Computed values

MS-B86bl predicts that a neutral nickel vacancy defect in ordered Hf₀.₅Zr₀.₅Ni₂ (#216) (supercell size: 24 atoms) has a density of states within about 0.4 eV of the Fermi energy of 0.866 states/eV per atom.

MS0 predicts that rhodium-site cobalt in V₆RhPt (#200) (1 in every 4 substituted) has a density of states within about 0.4 eV of the Fermi energy of 0.995 states/eV per atom.

HISS gives gallium-site tin in Ti₄AuGaC₂ (#187) (1 in every 4 substituted) a density of states within about 0.4 eV of the Fermi energy of 0.393 states/eV per atom.

HSE06+D3(BJ) gives TaMo₃Se₇Te (#156) a density of states within about 0.4 eV of the Fermi energy of 0.177 states/eV per atom.

OFR2 gives a neutral sulfur vacancy defect (site 1 of 4) in TaNb₂MoS₈ (#25) (supercell size: 24 atoms) (remark: doubtful: the average over energy may be far from the value at the Fermi level itself, and can even change the other way) a density of states within about 0.4 eV of the Fermi energy of 0.528 states/eV per atom.

r2SCAN+SOC gives calcium-site barium (12-fold site) in SrCa₈Mg₄ (#139) (6.25% Ba substitution) a density of states within about 0.4 eV of the Fermi energy of 0.947 states/eV per atom.

r2SCAN+rVV10 predicts that indium-site molybdenum (6-fold site) in In₃Se₄ (#166) (1 in every 12 substituted) has a density of states within about 0.4 eV of the Fermi energy of 0.258 states/eV per atom, a spin polarisation of the electronic states near the Fermi level of -0.62 % and a maximum local spin moment of 2.312 μ_B.

HSE06+D3(BJ) predicts that molybdenum-site niobium (site 1 of 2) in TaWMo₂Se₈ (#8) (1 in every 4 substituted) (remark: doubtful: the cells may differ in a second way, such as a distortion that only some of them made, so their differences needn't come from the stated change) has a density of states within about 0.4 eV of the Fermi energy of 0.275 states/eV per atom.

r2SCAN gives a neutral carbon vacancy defect (next to 6 Hf) in HfNbCSn (#164) (supercell size: 32 atoms) a density of states within about 0.4 eV of the Fermi energy of 0.430 states/eV per atom.

r2SCAN gives ZrTi₂C₃ (#139) a density of states within about 0.4 eV of the Fermi energy of 0.139 states/eV per atom.

PBEsol predicts that Co₇Ge₂Si₂ (#156) has a density of states within about 0.4 eV of the Fermi energy of 1.131 states/eV per atom, a spin polarisation of the electronic states near the Fermi level of -21.15 % and a maximum local spin moment of 0.963 μ_B.

r2SCAN predicts that a neutral aluminum vacancy defect (next to 8 Al and 5 Cu) in AgCu₂Al₅ (#8) (supercell size: 24 atoms) has a density of states within about 0.4 eV of the Fermi energy of 0.316 states/eV per atom.

mBEEF gives neutral gold on the gallium site in Sr₂Au₃Ga (#25) (supercell size: 24 atoms) a density of states within about 0.4 eV of the Fermi energy of 0.480 states/eV per atom.

LDA predicts that Ti₂Nb₂CN₃ (#99) has a density of states within about 0.4 eV of the Fermi energy of 0.444 states/eV per atom.

PBEsol gives Cr2CoGe (F-43m) (remark: doubtful) a density of states within about 0.4 eV of the Fermi energy of 0.959 states/eV per atom, a spin polarisation of the electronic states near the Fermi level of 66.50 % and a maximum local spin moment of 1.560 μ_B.

PBEsol predicts that nickel-site copper (next to 6 Ni, 3 Pd and 3 Pt) in PtPd₂Ni₄ (#160) (6.25% Cu substitution) has a density of states within about 0.4 eV of the Fermi energy of 1.426 states/eV per atom, a spin polarisation of the electronic states near the Fermi level of -57.65 %, a total magnetic moment per cell of 13.49 μ_B and a maximum local spin moment of 0.809 μ_B.